Simulation summary

Calculations on intermetallic Ca6ZnGa5 (Cmmm) with r2SCAN meta-GGA yield a G of 29.6 GPa, a Young's modulus (Y) of 71.8 GPa, a Poisson's ratio of 0.21, a crystallographic density Dx of 3.73 g cm⁻³, a bulk modulus (K) of 41.5 GPa and a universal anisotropic index of 1.4.